- cubic diamond (carbon), substitutional Re impurity, in the q = -1 charge state: r²SCAN (remark: such values missed their lab check; one k-point can split like atoms by about 0.3 eV) initial-state chemical shift of the C 1s binding energy with respect to the defect-free host, averaged over 4 atoms located 1.8 Å from the center of the defect -2.52 eV, initial-state chemical shift of the C 1s binding energy with respect to the defect-free host, averaged over 12 atoms located 2.6 Å from the center of the defect -0.91 eV
- 4H-carborundum, Si antisite on the C site complexed with Sc replacing Si, 4H, q = +3, Si site with 4 C at 1.88–1.89 Å and C site with 4 Si at 1.89 Å: r²SCAN (remark: such values missed their lab check) initial-state chemical shift of the C 1s binding energy with respect to the defect-free host, averaged over 2 atoms located 2.1 Å from the center of the defect 1.69 eV, C 1s binding energy shift relative to defect-free bulk in the initial-state approximation (single atom 2.3 Å from the defect centre) 1.64 eV, carbon 1s initial-state chemical shift in binding energy, referenced to the perfect lattice and averaged over the 3 atoms in the lower-valued of 2 distinct sets lying 3.3 Å from the centre of the defect 1.55 eV, initial-state C 1s core-level binding energy shift relative to the pristine crystal for an atom 3.3 Å from the defect center (higher value of 2 inequivalent site types at that distance) 1.60 eV, C 1s binding energy shift relative to defect-free bulk in the initial-state approximation (single atom 3.5 Å from the defect centre) 2.28 eV